{"formula": "RbMoSeO6", "sg": "P312", "xc": "LDA+SOC", "calculated E_gap [eV]": 0.00}
{"formula": "TiCoSi", "sg": "P4/nmm", "case": "under an applied pressure of 10 GPa", "xc": "DFT (PBEsol)", "frequency of the lowest Γ-point optical mode (negative values denote imaginary frequencies) [cm-1]": 178.8}
{"formula": "Ti2TaS5Se", "sg": "P3m1", "case": "under an applied pressure of 3 GPa", "xc": "r2SCAN+D3(BJ)", "V/N [Å³ per atom]": 18.4}
{"formula": "cubic boron phosphide", "case": "-1.2% uniaxial deformation along [001]", "xc": "BLYP", "energy difference ΔE with respect to the unstrained lattice [meV/atom]": 1.716, "stress along the uniaxial loading direction (positive for tension) [GPa]": -3.712}
{"formula": "Ga4PAs2Sb", "sg": "R3m", "xc": "M08-HX", "calculated lowest direct bandgap [eV]": 2.941}
{"formula": "Cu3RhAl4", "sg": "Im-3m", "xc": "DFT (PBEsol)", "heat of formation [eV/atom]": -0.44}
{"formula": "IrGe2", "sg": "I4/mcm", "xc": "DFT (PBEsol)", "transverse sound velocity v_t of the polycrystalline aggregate [km/s]": 2.305, "θ_D from elastic constants [K]": 307.6}
{"formula": "Ti3Zn2Ga", "sg": "Cmmm", "xc": "MACE-MPA-0 (machine-learned potential)", "frequency of the lowest Γ-point optical mode (negative values denote imaginary frequencies) [cm-1]": 126.4}